Task: estimate the RPBE result for diffusion of the pair of substitutional Ti and a vacancy on Al sites along the Σ5 (310)[001] symmetric tilt grain boundary in CsCl-type RhAl (remark: not checked against measurements).
Answer: E<sub>segr</sub> vs the same defect in bulk RhAl (<0 = bound) -0.69 eV